First-principles data

formula  case  method  remark  result
NH<sub>2</sub>/NH-bearing a-Si<sub>3</sub>N<sub>4</sub> in a rearranged geometry after 3.4 NH<sub>2</sub> → F substitutions per nm²  reaction NH2(surface) + 1/2 F2(g) → F(surface) + 1/2 N2(g) + H2(g), 1.16 nm² cell  r²SCAN+rVV10  not checked against measurements; its edge-sharing tetrahedra may be unusually reactive; one patch of a glass that a learned potential made  mean reaction energy (from zero up to this coverage) -2.71 eV
N<sub>2</sub> on unpassivated NiAl(110)  coverage 1.08 per nm², intact  r²SCAN+rVV10  -  shortest bond from adsorbate N to surface Ni 1.84 Å; largest change in N-N bond length on adsorption 0.016 Å
3C-GaP  Ge at the P position  DD-RSH-CAM  this method missed its lab check  highest stable charge 1 e; lowest stable charge -1 e
uncovered (111) face of copper  C atom (bonded to H and 2 C, and to Cu of the surface; one of 2 alike) of intact adsorbed benzaldehyde, coverage 1.14 per nm²  r²SCAN on r²SCAN+rVV10 geometries  -  Bader charge of C (ground state) -0.02 e; Bader charge of C (with the core hole, counting its charge) -1.29 e; adsorbate's gain of Bader electrons with the core hole (which overstates the charge transfer) 0.86; range of the initial-state C 1s shifts over the like atoms (highest less lowest) 0.05 eV
theta-Al<sub>2</sub>O<sub>3</sub>  F at the O position, in its lowest form at each charge  DD-r²SCAN  not checked against measurements  relaxation volume (charge +1, Fermi level at the valence band top) 1.3 Å³; relaxation volume (charge +1, Fermi level at the conduction band bottom) 8.5 Å³; slope of the formation energy with tensile biaxial strain in the (001) plane (charge +1, Fermi level at the valence band top) -26 meV/%; slope of the formation energy with tensile strain under uniaxial stress along [100] (charge +1, Fermi level at the valence band top) 9 meV/%
substitution of NO<sub>2</sub>⁻ for H<sub>2</sub>O in aqueous [Fe(H<sub>2</sub>O)<sub>6</sub>]³⁺ to form [Fe(NO<sub>2</sub>)(H<sub>2</sub>O)<sub>5</sub>]²⁺  ligand, in any protonation state: nitrite  PBE0-D3(BJ)/SMD//B3LYP-D4 with no outer waters  the same calculation in ωB97M-V/SMD missed its lab check; the method's mean absolute error on like measurements is 8.8 log units  log10 of the binding constant at 25 °C 8.1
NiAs-type SnIr  -  r²SCAN (VASP)  not checked against measurements  ballistic conductance per area (across the (0001) plane) 0.603 ×10¹⁵ S/m²; ballistic conductance per area (across the (10-10) plane) 0.722 ×10¹⁵ S/m²; ballistic conductance per area (across the (11-20) plane) 0.711 ×10¹⁵ S/m²; ballistic conductance per area (across the (10-11) plane) 0.675 ×10¹⁵ S/m²; ballistic conductance per area (mean over all planes) 0.667 ×10¹⁵ S/m²
amorphous SiO<sub>2</sub> surface bearing 4.1 OH groups per nm²  reaction O-H* + HfCp2Cl2 → O-Hf(C5H5)Cl2* + CpH (HfCp2Cl2 = dichlorobis(cyclopentadienyl)hafnium) at a full inhibitor layer of acetic acid (bound by AcOH + OH* → C2H3O2* + H2O; 3.4 per nm²), 1.45 nm² cell, gas at 10 Pa  transition-state theory on optB88-vdW//r²SCAN+rVV10  not checked against measurements; a spectator ligand has slipped on or left its metal; one patch of a glass that a learned potential made; the slab has a lower form; with estimated vibrations  log10 of the rate constant of the reaction from the adsorbed state in s⁻¹ (250 °C) -21.0
low-density amorphous InGaZnO<sub>4</sub> (5.53 g/cm³)  O atom (bonded to 2 Ga and 1 Zn; 3.17 Å from the defect) at an O vacancy (charge +2; the missing O was bonded to 1 In, 1 Ga and 2 Zn; nearest metals Ga at 2.4 Å, In at 2.5 Å, Zn at 2.5 Å, Zn at 2.8 Å and Ga at 3.2 Å)  LAK on r²SCAN geometries  such values missed their lab check; a learned potential made the glass  quadrupole coupling C_Q of ¹⁷O 4.76 MHz
amorphous Al2SiO5  one H2 molecule, at one cell's lowest site, centred 2.37 Å from the nearest atom of the undisturbed glass, closest contact H to O 2.27 Å  r²SCAN on r²SCAN+rVV10 geometries  not checked against measurements; a learned potential made the glass  solution energy (from the free gas, negative if bound) -0.09 eV
amorphous phase of In-Ga-Zn-O with 3:1:2 cation stoichiometry  Zn atom (bonded to 4 O at 1.97 to 2.04 Å), defect-free, quenched sample 3  HSE06 on r²SCAN geometries  such values missed their lab check; a learned potential made the glass  quadrupole coupling C_Q of ⁶⁷Zn 13.7 MHz
an adlayer of atomic Br on Si-terminated tetragonal MoSi2(112)  1.24 nm² cell  optB88-vdW//rev-vdW-DF2  not checked against measurements  mean formation energy per adsorbate (0.8 per nm², against Br2(g)) -2.04 eV; mean formation energy per adsorbate (3.2 per nm², against Br2(g)) -1.96 eV; mean formation energy per adsorbate (4.8 per nm², against Br2(g)) -1.90 eV